Compound, Symmetry, Case, Functional, Surface energy [J/m2]
PdNiAgIn2, P3m1, "(11-20) surface, 8.7 Å film", DFT-PBEsol, 1.13
CuLiO, "I4/mmm, tetragonal", "(110)-oriented surface, 18.1 Å film", PET-OMAD-S (machine-learned potential), 0.42